Computed values

Formula & Symmetry & Theory & Compression modulus [GPa] \\
\hline
Ba2Cu2AsP & P-6m2 & r2SCAN & 60 \\
trigonal BiTiTaO₆ & P-31c, no. 163 & r2SCAN & 155 \\
rhombohedral Sc₄CoIr₂Zn & R-3m, no. 166 & r2SCAN & 131 \\
tetragonal Co₅CuGa₄ & P4/mmm, no. 123 & r2SCAN & 174 \\
monoclinic CaB₂N₂H₁₀ (calcium amidoborane) & C2, no. 5 & r²SCAN+rVV10 & 22 \\
triclinic Sn(PF₆)F & P1, no. 1 & r²SCAN+rVV10 & 26 \\
Fe2P-type Pt₂Ge & - & r2SCAN & 191 \\
monoclinic Rh₃Te₄ & C2/m, no. 12 & r2SCAN & 91 \\